α-cristobalite SiO2(101) with 4.9 single silanols per nm², band of the O-H stretch of weakly hydrogen-bonded OH bonded to Si (the 2nd highest in wavenumber of 3 such; one mode per cell) at the reacting site after the step Zr-O-H* + HfCl4 → Zr-O-HfCl3* + HCl (earlier: ZrCl4 binds at O-H and loses Cl as HCl, then H2O replaces the grafted group's Cl with OH, releasing HCl (three times)), 1.6 nm² cell
functional: rev-vdW-DF2
remark: the product may have lower forms
bond length averaged over the stretching bonds: 0.979 Å